Task: estimate the optB86b-vdW on r2SCAN geometries result for vacancy-assisted In migration in AlRh (space group Pm3̄m) (substitutional on the Rh site, paired with V_Rh) (remark: the same calculation in r2SCAN missed its lab check; may not be converged with the cell's size; an upper bound).
Answer: activation energy of diffusion at a fixed vacancy concentration 2.96 eV

Task: estimate the PBEsol on r2SCAN geometries result for vacancy-assisted Mg migration in Al₃Nb (space group I4/mmm) (substitutional on the Al site, paired with V_Al) (remark: the same calculation in r2SCAN missed its lab check).
Answer: activation energy of diffusion at a fixed vacancy concentration 1.01 eV